Simulation summary

Compound; Symmetry; Functional; Remark; Enthalpy of formation [eV per atom]
Ag4SiGeS6; P1; AM05; -; -0.32
Hf4CdC2As; P-6m2; r2SCAN+rVV10; doubtful: it includes the strain energy of another functional's geometry; -0.91